DFT results

Formula  Case  Method  Result
KNaH2  (110)-oriented film, roughly 10 Å in thickness, a {100} face of the cubic parent, outermost potassium substituted with silver  LDA  out-of-plane distance between the outermost atoms 7.450 Å; minimum distance d_min from a substitution site to any atom in the rest of the slab 1.753 Å
LaTe3  neutral La vacancy in a sheet, 32-atom cell  PBEsol  out-of-plane distance between the outermost atoms 7.850 Å; average outward movement of the atoms coordinating the defect site -0.107 Å; largest displacement magnitude among host-lattice atoms 0.643 Å
MnSb2F12  tin dopant on an antimony site (SnSb) in a sheet, 25% Sn substitution  r2SCAN  out-of-plane distance between the outermost atoms 7.615 Å; average bond length at the dopant site (6 nearest neighbors) 2.024 Å; per-atom area change ΔA/A_0 -3.302 %
manganese(II) bromide (MnBr2)  lithium dopant on a manganese site (LiMn) in a sheet, 25% Li substitution  PBE  out-of-plane distance between the outermost atoms 3.167 Å; average bond length at the dopant site (6 nearest neighbors) 2.709 Å; per-atom area change ΔA/A_0 -2.763 %
GeBi2Se2Te2  neutral tellurium-site vacancy (VTe) (6-fold site) in a sheet, 28-atom supercell  PBE  out-of-plane distance between the outermost atoms 10.93 Å; average outward movement of the atoms coordinating the defect site -0.079 Å; largest displacement magnitude among host-lattice atoms 0.326 Å
MoSSe  neutral selenium-on-sulfur antisite (SeS) in a sheet, 36-atom supercell  PBE  out-of-plane distance between the outermost atoms 3.428 Å; average outward movement of the atoms coordinating the defect site 0.008 Å; largest displacement magnitude among host-lattice atoms 0.050 Å
WMoS3Se  scandium dopant on a molybdenum site (ScMo) in a sheet, 16.7% Sc substitution  r2SCAN  out-of-plane distance between the outermost atoms 3.268 Å; average bond length at the dopant site (6 nearest neighbors) 2.558 Å; per-atom area change ΔA/A_0 2.701 %
sodium hydrosulfide (NaHS)  (100)-oriented film, thickness ≈ 11 Å, indices referred to the ordered cell, Ag substituted for the outermost Na  PBEsol  out-of-plane distance between the outermost atoms 9.352 Å; minimum distance d_min from a substitution site to any atom in the rest of the slab 2.453 Å
Pt2Se3Te  neutral Te vacancy in a sheet, 24-atom cell  PBEsol  out-of-plane distance between the outermost atoms 7.630 Å; average outward movement of the atoms coordinating the defect site -0.008 Å; largest displacement magnitude among host-lattice atoms 0.143 Å
NiH  (001) film, about 7 Å thick, with Co for the outermost Ni  PBE  out-of-plane distance between the outermost atoms 6.191 Å; minimum distance d_min from a substitution site to any atom in the rest of the slab 1.795 Å
Li4NH  (001) film, about 10 Å thick, with Ag for the outermost Li  PBEsol  out-of-plane distance between the outermost atoms 10.47 Å; minimum distance d_min from a substitution site to any atom in the rest of the slab 1.751 Å
hafnium nitride iodide (HfNI)  neutral nitrogen-site vacancy (VN) in a sheet, in-plane strain ε_xx = ε_yy = -2%, 24 atoms per cell  PBEsol  out-of-plane distance between the outermost atoms 6.967 Å; average outward movement of the atoms coordinating the defect site 0.021 Å; largest displacement magnitude among host-lattice atoms 0.076 Å